SnSb2Te4 [R-3m], Co_Sn center, 1 out of 4; SevenNet-l3i5 (machine-learned potential) (remark: doubtful: it includes the strain energy of another functional's geometry); energy of substitution 1.36 eV